{"compound": "monoclinic Ga2O3", "system": "complex of beryllium at the gallium position and beryllium at the gallium position, charge -1, spin 1/2, on the Ga site with 4 O at a mean 1.84 Å and the Ga site with 4 O at a mean 1.84 Å, about Cs symmetry, nucleus: Ga with 6 O at 1.92 to 2.12 Å, 2.12 Å from the atom with the most spin", "method": "r2SCAN on HSE06 geometries", "remark": "the isotropic part lacks core polarization; in a test radical the isotropic part was over 25% off the all-electron value", "Fermi contact term for ⁶⁹Ga [MHz]": -47.3, "⁶⁹Ga anisotropic hyperfine parameter b (A∥ = a + 2b) [MHz]": -1.23}
{"compound": "HfZrO4", "space_group": "Pc", "system": "F on O's site next to Si on Hf's site, polar orthorhombic phase, Hf and Zr in alternate (001) planes, charge +1, at a 3-fold site of O, C1 symmetry, atom: the defect's Si, with 4 O and 1 Zr as neighbours", "method": "r2SCAN meta-GGA", "single-atom spring constant k_max along the stiffest direction with all other atoms clamped [eV/Å²]": 53.8, "self-force constant along the middle principal axis with the rest of the lattice frozen [eV/Å²]": 44.1, "on-site force constant along the softest direction (all other atoms fixed) [eV/Å²]": 28.1}
{"compound": "bare (110)-oriented Mo", "system": "band of the rock of CH3 bonded to N (the highest in wavenumber of 4 such; one mode per cell) at the reacting site after the step SiMe3(NMe2) → SiMe3* + NMe2*, cell area 1.1 nm²", "method": "rev-vdW-DF2", "remark": "not checked against measurements; the product may have lower forms", "absolute IR intensity A per cell (E-field perpendicular to the surface) [km/mol]": 3.5}
{"compound": "non-crystalline In–Ga–Zn oxide with [In]:[Ga]:[Zn] = 1:3:6", "system": "Zn atom (neighbours O at 1.93, 1.95, 2.02, 2.25 and 2.32 Å; nearest metal Ga at 2.99 Å; 5.19 Å from the defect) at an O vacancy holding one H (charge 0; as H on metal; the missing O was bonded to 2 Ga and 2 Zn; nearest metals Ga at 1.8 Å, Ga at 2.1 Å, Zn at 2.5 Å, Zn at 2.9 Å and Zn at 2.9 Å)", "method": "r2SCAN meta-GGA", "remark": "not checked against measurements; a learned potential made the glass; the isotropic part lacks core polarization; this form is never the stable one in HSE06", "⁶⁷Zn isotropic hyperfine parameter A_iso [MHz]": 16.2, "smallest-magnitude principal value of the ⁶⁷Zn hyperfine tensor [MHz]": 15.4, "⁶⁷Zn hyperfine tensor eigenvalue of second-largest magnitude [MHz]": 15.7, "⁶⁷Zn hyperfine tensor eigenvalue of greatest magnitude [MHz]": 17.6}
{"compound": "perovskite CaTiO3:Ga,Ta (1 Ga_Ti + 1 Ta_Ti per 8 f.u.)", "system": "lowest-energy config. found, stress = 0, SG P1, pseudocubic a ≤ b ≤ c, single domain, 0 K, const. strain", "method": "DFT-LDA", "remark": "the same calculation in r2SCAN+rVV10 missed its lab check; functionals disagree over twofold along one direction; the cell is polar, so this may be a frozen ferroelectric's response; r2SCAN+rVV10 overestimates undoped CaTiO3's permittivity", "Tr(ε_static)/3": 169, "ε_a(0)": 171, "static permittivity in the b direction": 180, "static dielectric tensor component ε_cc": 158}
{"compound": "surface reaction CH3CH* → CH3* + CH* on tetragonal MoSi2(110) (Mo/Si termination)", "method": "optB88-vdW//rev-vdW-DF2", "remark": "the same calculation in rev-vdW-DF2 missed its lab check", "activation energy from the adsorbed reactant [eV]": 0.89}
{"compound": "α-cristobalite SiO2(101) with 4.9 single silanols per nm²", "system": "band of the rock of CH3 bonded to N (mixed with the antisymmetric N-C stretch of CH3 bonded to N; bend of OH bonded to Si; the 2nd highest in wavenumber of 3 such; 10 modes per cell) at the reacting site after the step O-SiMe3* + Sn(NMe2)4 → O-Sn(NMe2)3* + SiMe3(NMe2) (earlier: SiMe3(NMe2) binds at O-H and loses NMe2 as HNMe2), 1.6 nm² cell", "method": "DFT (PBEsol)", "remark": "not checked against measurements; the product may have lower forms", "absolute IR intensity A per cell (E-field perpendicular to the surface) [km/mol]": 60}
{"compound": "surface reaction MoF5* + Si* ⟶ MoF4* + SiF* over Si-terminated Mo3Si(110) with 8.9 nm⁻² of preadsorbed Si", "system": "surface cell area 1.35 nm²", "method": "RPBE//rev-vdW-DF2", "remark": "the clean surface's value is doubtful; only an estimate, as no saddle converged", "ΔΔE_TS (covered − clean, each vs. gas phase) [eV]": 0.34}
{"compound": "GaF3(01-12) at its fivefold site", "system": "ligand transfer F* + GeCl4 → Cl* + GeFCl3, which hands Cl to a top Ga atom (originally bonded to 5 F), 2.01 nm² cell", "method": "r2SCAN+rVV10", "remark": "this method missed its lab check on barriers", "intrinsic barrier from the adsorbed state [eV]": 0.17, "transition-state energy vs. reactants at infinite separation [eV]": -0.64, "E_a,rev (from the adsorbed products) [eV]": 0.19}
{"compound": "gaseous ScCl2(NiPr2)", "system": "name: dichloro(diisopropylamido)scandium", "method": "PBE0-D3(BJ)//ωB97X-D3(BJ)", "remark": "not checked against measurements", "IP_vert [eV]": 8.05, "adiabatic ionization energy [eV]": 7.60, "EA_v [eV]": 0.23, "adiabatic electron affinity E_ea [eV]": 0.96, "vertical detachment energy of the anion [eV]": 1.35}
{"compound": "hexagonal Re", "space_group": "P63/mmc, No. 194", "system": "fluorine interstitial defect, most stable position, F coordination: 4 Re, F source: F2(g)", "method": "r2SCAN meta-GGA", "remark": "not checked against measurements", "solution energy without ZPE correction [eV]": 1.75, "heat of solution with zero-point correction [eV]": 1.82}
{"compound": "the aqueous oxidation of the Si-H bond of Si-H at a corner of a ten-atom cage cut from silicon and capped with H, as on a (111) face (a cluster model of silicon) by H2SO5", "system": "3 further explicit waters, etchant at 1 mol/L, its parts already together, one-step oxidation", "method": "LC-ωPBE-D3(BJ)/SMD//B3LYP-D4", "remark": "this method missed its lab check; the change with temperature is unreliable; B3LYP-D4 and ωB97M-V disagree, so the saddle may be misplaced", "log₁₀(k_TST/s⁻¹) per bond (80 °C, [preassociated etchant] = 1 M)": -10.8, "log₁₀(k_TST/s⁻¹) per bond (130 °C, [preassociated etchant] = 1 M)": -8.9}
{"compound": "sphalerite (SZn)", "system": "palladium interstitial defect", "method": "DD-RSH-CAM", "remark": "a lower state may be missing; less sure for a partly filled d or f shell; this method missed its lab check", "(2+/1+) defect level above the top of the valence band [eV]": 0.32, "(2+/1+) defect level below the bottom of the conduction band [eV]": 3.77, "(1+/0) defect level above the top of the valence band [eV]": 1.51, "(1+/0) defect level below the bottom of the conduction band [eV]": 2.59}
{"compound": "gas-phase protolysis Co(tmeda)Cl2 + (CH3)3CNH2 → Co((CH3)3CNH)(tmeda)Cl + HCl", "system": "tmeda: tetramethylethylenediamine", "method": "ωB97X-D3(BJ)", "d(Co–N) of the new bond in the first product [Å]": 1.87, "Mayer bond index for the Co-N bond formed in the first product": 0.88, "Hirshfeld charge of Co in the first product [e]": 0.24, "r(H–Cl) for the bond formed in the second product [Å]": 1.28, "Mayer bond order of the new H-Cl bond in the second product": 0.99}
{"compound": "amorphous SiOₓ with x = 1.5 (modelled as Si44O66)", "system": "reaction Si-Si + HCl → Si-Cl + H-Si of one molecule with one Si-Si bond, at one 2.3 Å bond picked for a low transition state, with the attacked Si bonded to 2 O and 2 Si, and the leaving Si to 3 O and 1 Si at angles of 107°, 108° and 116° to the bond", "method": "transition-state theory on r2SCAN+rVV10", "remark": "not checked against measurements; the glass is a bond-switching model; other bonds change too; no tunnelling or back reaction", "base-10 logarithm of the ZPE-inclusive rate prefactor in s⁻¹ at 900 °C": 12.6}
{"compound": "reactant complex of the gas-phase oxidative addition Rh(C2H4)(acac) + HBr → RhH(C2H4)(acac)Br", "system": "singlet; acac: acetylacetonate", "method": "ωB97X-D3(BJ)", "distance between the Br and H atoms whose bond is broken in the reaction [Å]": 1.43, "bromine-hydrogen bond order from Mayer analysis for the bond that the reaction breaks": 0.94, "d(Rh–Br) for the bond formed by the reaction [Å]": 2.48, "bond order (Mayer) of the Rh–Br bond formed on going from reactants to products": 0.45, "d(Rh–H) for the bond formed by the reaction [Å]": 2.90, "bond order (Mayer) of the Rh–H bond formed on going from reactants to products": 0.00}